Simulation summary

Within HISS, Y2Sc4Sn3O2(101) in No. 139 (8.5 Å thin film) (remark: doubtful: it includes the strain energy of another functional's geometry) is found to have a surface energy per unit area of 1.16 J m-2.

ordered Mg0.5Zn0.5La(110) in No. 225 (10.7 Å thin film) was studied in hybrid DFT (HSE06) (remark: doubtful: it includes the strain energy of another functional's geometry), where its surface energy per unit area equals 0.80 J m-2.

Within HSEsol, Ta2WMo3N4 in P4mm is found to have a density of states within about 0.2 eV of the Fermi energy of 0.235 states/eV per atom.

Within MS0, Fe substituting for Ti in 1T-TiS2 in P-3m1 (1 in 9) (remark: doubtful: it includes the strain energy of another functional's geometry) is found to have a substitution energy E_sub of 3.72 eV.

Within PBEsol+DMFT, a (100) surface slab of silver nickelate (thickness ≈ 10 Å, indices referred to the ordered cell, Se substituted for the outermost O) is found to have a largest local d moment surviving at long times in the paramagnet of 1.435 Bohr magnetons and a maximum equal-time d-shell moment of 1.649 Bohr magnetons.

Within TM, CoPt3Ni3 in No. 44 is found to have a magnetic moment per atom of 0.73 μB/atom.

Within DFT (PBEsol), SrY2F8(001) in No. 5 (10.3 Å thin film) is found to have a surface energy per unit area of 0.50 J m-2.

Within PET-MAD-S 1.6 (machine-learned potential), a neutral platinum antisite on the silicon site in PtGaSi in No. 129 (24-atom supercell, referenced to the pure elements) is found to have a ΔEf of 0.70 eV.

Within DFT (PBEsol), Ba5Bi2O2(010) in No. 12 (11.1 Å thin film) is found to have an electron affinity χ of 2.15 eV.

LiCaBi(100) in No. 62 (7.7 Å thin film) was studied in MACE-MPA-0 (machine-learned potential), where its surface energy per unit area equals 0.76 J m-2.

A two-dimensional crystal of Bi4Sb2SeTe8 in No. 8 (layer count 2) was studied in r2SCAN+D3(BJ) (remark: doubtful), where its E_vac − E_VBM equals 5.28 eV.

Within EV93, Bi2Ge2O7(110) in No. 12 (17.0 Å thin film) is found to have an electron affinity χ of 3.07 eV.

Pt3Ni5(110) in No. 123 (9.4 Å thin film) was studied in hybrid DFT (HSE06), where its calculated bandgap energy equals 0.00 eV.

Within vdW-DF2, chromium-site cobalt in NbCrN in No. 129 (substitution level 1/8) (remark: doubtful: it includes the strain energy of another functional's geometry) is found to have a substitution energy E_sub of 0.45 eV.

FeCoNi3 in No. 107 was studied in hybrid DFT (HSE06), where its calculated bandgap energy equals 0.00 eV.

Within PET-MAD-S 1.6+D3(BJ) (machine-learned potential), ordered In0.25Ga0.75Se in No. 10 is found to have a volume per atom of 25.7 A^3/atom.

Within hybrid DFT (HSE06), P substituting for Te in BaLaTe2 in R-3m (1 in 14) is found to have a density of states within about 0.4 eV of the Fermi energy of 0.373 states/eV per atom.

Germanium-site cobalt in A15 niobium-germanium (substitution level 1/8) was studied in DFT (r2SCAN), where its a equals 5.135 Å, its mean distance between the dopant and its 12 nearest neighbours equals 2.857 Å and its relative change in volume per atom equals -0.667 %.

Within MACE-MPA-0 (machine-learned potential), lanthanum-site yttrium in Mg3La3PdAu2 in No. 157 (substitution level 1/9) is found to have a substitution energy E_sub of -0.03 eV.

A neutral nitrogen monovacancy (next to 4 Hf and 2 Ti) in Hf2Ti2CN3 in No. 123 (32-atom supercell) was studied in AM05, where its density of states within about 0.4 eV of the Fermi energy equals 0.366 states/eV per atom.

Within DFT (r2SCAN), MgAu4CuAl2 in R-3m is found to have an a of 4.474 Å, a unit-cell parameter c of 21.96 Å, a mass density of 12.17 g/cm³, a mean NN distance of 2.692 Å and a shortest interatomic distance of 2.678 Å.

Ni2AgIn2 in No. 156 was studied in DFT (PBEsol), where its bulk modulus B0 equals 117 GPa.

Within HSEsol, the (110) surface of V4Cr5 in I4/mmm (12.2 Å film) is found to have a calculated bandgap energy of 0.00 eV.

The (101) surface of Mg5In4Al in P4/mmm (9.4 Å film) was studied in DFT (r2SCAN), where its surface energy per unit area equals 0.72 J m-2.

Within DFT (PBEsol), LiLa2TaO6 in No. 148 (remark: doubtful) is found to have a CBM effective mass of 1.87 m_0.

Within DFT (r2SCAN), Li2BaAs2 in No. 139 is found to have a volume per atom of 22.3 A^3/atom.

Within PBEsol+SOC, a neutral germanium monovacancy in magnesium orthogermanate in No. 70 (28-atom supercell) is found to have a total spin moment per cell of 4 Bohr magnetons, a maximum local spin moment of 0.750 Bohr magnetons and a maximum absolute site-resolved orbital moment m_orb of 0.004 Bohr magnetons.

Within PET-OMAD-S (machine-learned potential), Rh3BSn in I4/mcm (remark: without LO-TO splitting) is found to have an ω_max(Γ) of 644 1/cm.

Heusler TiCu2Al was studied in PBEsol+DMFT, where its largest local d moment surviving at long times in the paramagnet equals 0.150 Bohr magnetons and its maximum equal-time d-shell moment equals 1.661 Bohr magnetons.

Within DFT (PBEsol), indium-site gallium (6-fold site) in In7Sn3 in No. 186 (substitution level 1/28) is found to have a density of states within about 0.4 eV of the Fermi energy of 0.507 states/eV per atom.

Bismuth-site tellurium (site 2 of 2) in La6As2SbBi3 in No. 2 (substitution level 1/9) was studied in r2SCAN+SOC (remark: doubtful: it includes the strain energy of another functional's geometry), where its substitution energy E_sub equals -1.61 eV.

Within OFR2, Sn4PtS8Se2 in No. 8 (remark: doubtful) is found to have a directional harmonic mean hole mass ⟨1/mh*⟩⁻¹ of 0.673 m_0.